Calculated properties

full-Heusler TiCo2Sn (110) surface, 8.5 Å film | r2SCAN (remark: doubtful) | average DOS within approximately ±0.2 eV of the Fermi level: 0.515 states/eV per atom | spin polarization around the Fermi energy: 16.19 % | maximum site-projected spin moment: 1.175 μ_B
hexagonal Ni3 Sn1 (10-10) surface (space group P63/mmc, hexagonal), 9.1 Å film | LDA | average DOS within approximately ±0.2 eV of the Fermi level: 1.012 states/eV per atom
monoclinic Ge1 Si5 Ta3 (space group C2, monoclinic) | WC | average DOS within approximately ±0.2 eV of the Fermi level: 0.339 states/eV per atom
monoclinic Hf2 S5 Se1 Ta1 (space group Cm, monoclinic), two-dimensional crystal, 1 layer | PBE+D3(BJ) | average DOS within approximately ±0.2 eV of the Fermi level: 0.297 states/eV per atom
Mg1 Pd1, (110)-cut slab, about 9 Å thick | PBE (remark: doubtful) | average DOS within approximately ±0.2 eV of the Fermi level: 0.426 states/eV per atom
CoAg (space group P-6m2), (11-20) surface, 4.1 Å film | LDA | average DOS within approximately ±0.2 eV of the Fermi level: 1.211 states/eV per atom | spin polarization around the Fermi energy: -68.57 % | maximum site-projected spin moment: 1.911 μ_B
Ni3Sn4 (space group C2/m), (001) surface, 5.1 Å film | LDA | average DOS within approximately ±0.2 eV of the Fermi level: 0.757 states/eV per atom
InTe (space group Fm-3m), (001) surface, 18.5 Å film | PBE | average DOS within approximately ±0.2 eV of the Fermi level: 0.448 states/eV per atom